First-principles data

At the optB86b-vdW+SOC level, Pu4As3P (Pm-3m) shows an electronic density of states near the Fermi level (within about 0.2 eV) of 3.175 states/eV per atom, a maximum local spin moment of 4.451 Bohr magnetons and a maximum absolute site-resolved orbital moment m_orb of 2.919 Bohr magnetons.
According to PBEsol, TaNb4Ru5 (P2/m, No. 10) (uniaxially strained by +1.6% along [001]) has an electronic density of states near the Fermi level (within about 0.2 eV) of 0.660 states/eV per atom and a uniaxial tensile stress (negative in compression) of 3.909 GPa.
According to r2SCAN, Fe2CrCSn (P4/mmm) has an electronic density of states near the Fermi level (within about 0.2 eV) of 0.653 states/eV per atom, a spin polarisation in the vicinity of the Fermi level of -27.27 %, a G_VRH of 54.52 GPa, a Young's modulus E in the Hill approximation of 144.3 GPa, a single-crystal elastic constant C11 of 306.7 GPa and a single-crystal elastic constant C12 of 98.93 GPa.
At the HSE06 level, Sc2TiIn (P4/mmm, No. 123) shows an electronic density of states near the Fermi level (within about 0.2 eV) of 0.804 states/eV per atom, a Fermi-surface average of v_F of 3.967 10⁵ m/s, a G_VRH of 41.62 GPa, a Young's modulus E in the Hill approximation of 106.1 GPa, a single-crystal elastic constant C11 of 141.8 GPa and a single-crystal elastic constant C12 of 19.63 GPa.
At the r2SCAN+rVV10 level, Mg2ZrCu (I4/mmm, No. 139) shows an electronic density of states near the Fermi level (within about 0.2 eV) of 0.450 states/eV per atom.
At the r2SCAN level, WV4 (I4/m, No. 87) ((001) in-plane biaxial strain of +2%, no out-of-plane cell relaxation) shows an electronic density of states near the Fermi level (within about 0.2 eV) of 1.401 states/eV per atom, a strain energy of 15.96 meV/atom and a mean in-plane stress σ_∥ (positive = tensile) of 8.884 GPa.
At the AM05 level, Hf5W2 (R-3m, No. 166) (remark: doubtful: the cells may differ in a second way, such as a distortion that only some of them made, so their differences needn't come from the stated change) shows an electronic density of states near the Fermi level (within about 0.2 eV) of 1.460 states/eV per atom.
According to LDA, SnV2S5Te (P3m1, No. 156) (biaxially strained by +1% in the (0001) plane) has an electronic density of states near the Fermi level (within about 0.2 eV) of 0.644 states/eV per atom, a spin polarisation in the vicinity of the Fermi level of -33.36 % and a maximum local spin moment of 0.507 Bohr magnetons.
At the BLYP level, AuCuIn2Pb4 (P3m1, No. 156) (remark: doubtful) shows an electronic density of states near the Fermi level (within about 0.2 eV) of 0.440 states/eV per atom.
At the HSE06 level, a sheet of Nb2S3Te shows an electronic density of states near the Fermi level (within about 0.2 eV) of 0.399 states/eV per atom.
According to r2SCAN, Ta2W3Ni (C2, No. 5) (at 8 GPa) has an electronic density of states near the Fermi level (within about 0.2 eV) of 0.861 states/eV per atom.
According to PBEsol, AgNi2AsO6 (R3, No. 146) (spin-unpolarized) has an electronic density of states near the Fermi level (within about 0.2 eV) of 0.881 states/eV per atom and an energy with respect to the ferromagnetically initialized state of 124.7 meV per Ni atom.
According to r2SCAN, famatinite-type Cu3AsSe4 (biaxially strained by +1.5% in the (110) plane) has an electronic density of states near the Fermi level (within about 0.2 eV) of 0.290 states/eV per atom, a strain energy of 3.209 meV/atom and a mean in-plane stress σ_∥ (positive = tensile) of 1.633 GPa.
According to r2SCAN, InGe2Te3 (Immm, No. 71) has an electronic density of states near the Fermi level (within about 0.2 eV) of 0.331 states/eV per atom.
According to AM05, BaPdP (P63/mmc, No. 194) has an electronic density of states near the Fermi level (within about 0.2 eV) of 0.629 states/eV per atom.
According to HSE06, Mn6NiBi2 (P-62m) (-1% biaxial strain in the (10-10) plane) has an electronic density of states near the Fermi level (within about 0.2 eV) of 0.176 states/eV per atom, a maximum local spin moment of 4.486 Bohr magnetons, a strain energy of 0.977 meV/atom and a mean in-plane stress σ_∥ (positive = tensile) of -0.751 GPa.
According to r2SCAN, Mo2TiS6 (P-31m, No. 162) (using the Hf2TiS6 cell parameters) has an electronic density of states near the Fermi level (within about 0.2 eV) of 0.477 states/eV per atom, a spin polarisation in the vicinity of the Fermi level of 98.72 % and a maximum local spin moment of 1.740 Bohr magnetons.
According to HSEsol, RuNi2Al3 (P-3m1) (+1.5% biaxial strain in the (11-20) plane, other dimensions held) has an electronic density of states near the Fermi level (within about 0.2 eV) of 0.350 states/eV per atom, a strain energy of 7.526 meV/atom and a mean in-plane stress σ_∥ (positive = tensile) of 6.360 GPa.
According to LDA, NiAgCu2 (P2/m, No. 10) has an electronic density of states near the Fermi level (within about 0.2 eV) of 0.506 states/eV per atom, a Fermi-surface average of v_F of 5.151 10⁵ m/s, a G_VRH of 57.93 GPa, a Young's modulus E in the Hill approximation of 157.6 GPa, a ν_H of 0.360 and a longitudinal acoustic velocity (polycrystalline average) of 5.104 km/s.
At the LDA level, CoPd2Zn (P4mm, No. 99) (biaxially strained by -0.75% in the (001) plane) shows an electronic density of states near the Fermi level (within about 0.2 eV) of 0.851 states/eV per atom, a Fermi-surface average of v_F of 3.085 10⁵ m/s, a spin polarisation in the vicinity of the Fermi level of -56.86 %, a maximum local spin moment of 1.498 Bohr magnetons, a magnetocrystalline anisotropy energy (positive for an easy axis) of 0.081 meV/atom and a uniaxial magnetocrystalline anisotropy constant K_u (positive for easy axis) of 1.022 MJ/m³.
At the r2SCAN level, ZrAgSi (I4/mmm, No. 139) shows an electronic density of states near the Fermi level (within about 0.2 eV) of 0.260 states/eV per atom.
According to HSE06, UNi4Zn (F-43m, No. 216) has an electronic density of states near the Fermi level (within about 0.2 eV) of 0.600 states/eV per atom.
According to HSE06, MnCo4Pd4 (I4/mmm, No. 139) (using the MnCo4Ni4 cell parameters) has an electronic density of states near the Fermi level (within about 0.2 eV) of 0.250 states/eV per atom, a spin polarisation in the vicinity of the Fermi level of -13.55 % and a maximum local spin moment of 4.161 Bohr magnetons.
At the AM05 level, MoRh8 (I4/mmm, No. 139) (biaxially strained by -2% in the (001) plane) shows an electronic density of states near the Fermi level (within about 0.2 eV) of 1.024 states/eV per atom.